When the (v_{O}–H_{i}) defect complex in HfSiO4 (space group I41/amd) (charge 0, spin 1/2, about Cs symmetry, nucleus: Si with 4 O at 1.62 to 1.63 Å, 3.6 Å from the atom with the most spin) is calculated with PBEsol on HSE06 geometries (remark: this charge is never the stable one), the net spin on the atom (in its Voronoi cell) is 0.011 electrons.
We ran r2SCAN on HSE06 geometries on W_{i} in monoclinic HfO2 (charge +1, spin 1/2, about C1 symmetry, nucleus: W with 6 O at 2.09 to 2.21 Å and 4 Hf at 2.59 to 2.84 Å, part of the defect and with the most spin) and found that its net spin on the atom (in its Voronoi cell) is 0.679 electrons.
We ran PBEsol on HSE06 geometries on the (Ge_{Si}–H_{i}) defect complex in β-Si3N4 (charge 0, spin 1/2, about Cs symmetry, nucleus: Si with 4 N at 1.71 to 1.77 Å, 2.77 Å from the atom with the most spin, mean of 2 alike) (remark: this charge is never the stable one) and found that its net spin on the atom (in its Voronoi cell) is 0.004 electrons.
When the (Al_{Si}–Fe_{i}) defect complex in Si (charge 0, spin 3/2, about Cs symmetry, nucleus: Si with 4 Si at 2.36 to 2.42 Å and 1 Fe at 2.72 Å, 2.72 Å from the atom with the most spin, mean of 2 alike) is calculated with r2SCAN on HSE06 geometries, the net spin on the atom (in its Voronoi cell) is 0.014 electrons.
We ran r2SCAN on HSE06 geometries on Si_{i} in zinc blende SiGe (space group F-43m) (an ordered alloy, charge -1, spin 1/2, about C1 symmetry, nucleus: Ge with 2 Ge at 2.39 to 2.59 Å and 2 Si at 2.53 to 2.55 Å, part of the defect and with the most spin) (remark: the state is in doubt; probably depends on the cell's size) and found that its net spin on the atom (in its Voronoi cell) is 0.144 electrons.
We ran DD-PBE0 on HSE06 geometries on v_{P} in InP (charge +2, spin 1/2, about C3v symmetry, nucleus: P with 4 In at 2.51 to 2.59 Å, 2.51 Å from the atom with the most spin, mean of 3 alike) (remark: this charge is never the stable one) and found that its net spin on the atom (in its Voronoi cell) is 0.020 electrons.
We ran r2SCAN on HSE06 geometries on Mg_{Si} in 4H-SiC (4H polytype, charge +1, spin 3/2, on the quasi-cubic site of Si, about C3v symmetry, nucleus: Si with 4 C at 1.88 to 1.89 Å, 2.93 Å from the atom with the most spin) and found that its net spin on the atom (in its Voronoi cell) is -0.003 electrons.
When Ti_{Hf} in HfZrO4 (space group Pc) (polar orthorhombic phase, Hf and Zr in alternate (001) planes, charge -2, spin 1, about C1 symmetry, nucleus: Hf with 7 O at 2.06 to 2.29 Å, 3.53 Å from the atom with the most spin) is calculated with DD-PBE0 on HSE06 geometries, the net spin on the atom (in its Voronoi cell) is 0.002 electrons.
We ran DD-PBE0 on HSE06 geometries on the (C_{Si}–Sn_{Si}) defect complex in alpha-quartz SiO2 (space group P3221) (charge +1, spin 1/2, about C1 symmetry, nucleus: Si with 4 O at 1.61 to 1.62 Å, 4.22 Å from the atom with the most spin) and found that its net spin on the atom (in its Voronoi cell) is 0.000 electrons.
We ran HSE on v_{Ge} in Ge (at the measured lattice, charge -1, spin 1/2, about Cs symmetry, nucleus: Ge with 4 Ge at 2.45 to 2.49 Å, 2.49 Å from the atom with the most spin) (remark: probably depends on the cell's size; sensitive to the k-mesh) and found that its net spin on the atom (in its Voronoi cell) is 0.034 electrons, its net s spin on the atom (in its PAW sphere) is 0.003 electrons, its net p spin on the atom (in its PAW sphere) is 0.011 electrons and its net d spin on the atom (in its PAW sphere) is 0.003 electrons.
We ran r2SCAN on HSE06 geometries on the (v_{O}–v_{Si}) defect complex in sinoite (Si2N2O) (charge 0, spin 1, about C1 symmetry, nucleus: Si with 1 O at 1.62 Å and 3 N at 1.70 to 1.74 Å, 3.4 Å from the atom with the most spin) (remark: the ground state is unsure) and found that its net spin on the atom (in its Voronoi cell) is 0.000 electrons.
When the (Cu_{Zn}–F_{O}) defect complex in ZnO (charge +1, spin 1/2, about Cs symmetry, nucleus: F with 3 Zn at 2.10 to 2.12 Å, part of the defect, 2.48 Å from the atom with the most spin) is calculated with r2SCAN on HSE06 geometries, the net spin on the atom (in its Voronoi cell) is -0.002 electrons.
When Cl_{C} in cubic diamond (C) (charge -1, spin 1, about C2v symmetry, nucleus: C with 4 C at 1.53 to 1.55 Å, 2.33 Å from the atom with the most spin, mean of 2 alike) is calculated with r2SCAN on HSE06 geometries, the net spin on the atom (in its Voronoi cell) is 0.017 electrons.
We ran DD-PBE0 on HSE06 geometries on N_{O} in cubic Y2O3 (charge 0, spin 1/2, about C1 symmetry, nucleus: Y with 5 O at 2.22 to 2.33 Å and 1 N at 2.42 Å, 2.42 Å from the atom with the most spin) and found that its net spin on the atom (in its Voronoi cell) is 0.038 electrons.
We ran HSE on v_{Si} in zircon-type ZrSiO4 (charge -3, spin 1/2, about Cs symmetry, nucleus: Si with 4 O at 1.62 to 1.63 Å, 3.74 Å from the atom with the most spin) (remark: this charge is never the stable one) and found that its net spin on the atom (in its Voronoi cell) is 0.009 electrons, its net s spin on the atom (in its PAW sphere) is 0.003 electrons, its net p spin on the atom (in its PAW sphere) is 0.006 electrons and its net d spin on the atom (in its PAW sphere) is 0.002 electrons.
When Cr_{In} in bixbyite In2O3 (space group Ia-3) (charge +1, spin 1, on the In site with 6 O at a mean 2.19 Å, about C2 symmetry, nucleus: Cr with 6 O at 1.90 to 2.12 Å, part of the defect and with the most spin) is calculated with PBEsol on HSE06 geometries, the net spin on the atom (in its Voronoi cell) is 1.934 electrons.